An O atom (neighbours Ga at 1.93 Å (which has 3 O), Ga at 1.97 Å (4 O), Zn at 2.10 Å (5 O), In at 2.27 Å (5 O); 2.87 Å from the defect) at an O vacancy (charge 0; the missing O was bonded to 2 Ga and 1 Zn; nearest metals Ga at 1.5 Å, Ga at 1.5 Å, Zn at 2.0 Å, Ga at 2.9 Å and Zn at 3.5 Å) in amorphous In-Ga-Zn-O (In:Ga:Zn = 1:3:2) was studied in r2SCAN meta-GGA (remark: such values missed their lab check; a learned potential made the glass), where its quadrupole coupling C_Q of ¹⁷O equals 2.47 MHz and its field-gradient asymmetry η equals 0.14. Within HSE06 on r²SCAN geometries, an O atom (bonded to 3 In and 1 Ga; 3.85 Å from the defect) at interstitial H (charge -1; as a hydroxyl; nearest metals In at 2.5 Å, Ga at 2.7 Å, In at 2.8 Å, In at 2.8 Å and Ga at 2.9 Å) in amorphous In-Ga oxide (In:Ga = 2:1) (remark: such values missed their lab check; a learned potential made the glass; it may ionize in a larger cell; metals trap two of the electrons, and in HSE06 such forms are almost never as stable as charge +1; includes a lasting rearrangement of the glass) is found to have a quadrupole coupling C_Q of ¹⁷O of 5.08 MHz. Within LAK on r²SCAN geometries, an O atom (bonded to 2 In and 1 Zn; to 2 In and 2 Zn without the defect; 1.64 Å from the defect) at interstitial H (charge +1; as a hydroxyl; nearest metals Zn at 2.2 Å, Zn at 2.5 Å, In at 2.7 Å, In at 2.8 Å and Zn at 2.8 Å) in In-Zn-O in the amorphous phase (In:Zn at. ratio 1:3) (remark: such values missed their lab check; a learned potential made the glass) is found to have a quadrupole coupling C_Q of ¹⁷O of 2.75 MHz. Within HSE06 on r²SCAN geometries, an O atom (bonded to 1 Ga and 3 Zn; 2.87 Å from the defect) at interstitial H (charge -1; as a hydroxyl; nearest metals Ga at 2.3 Å, Zn at 2.4 Å, Zn at 2.6 Å, Zn at 2.7 Å and Zn at 3.0 Å) in Ga-Zn-O in the amorphous phase (Ga:Zn at. ratio 1:2) (remark: such values missed their lab check; a learned potential made the glass; metals trap two of the electrons, and in HSE06 such forms are almost never as stable as charge +1; includes a lasting rearrangement of the glass) is found to have a quadrupole coupling C_Q of ¹⁷O of -3.23 MHz.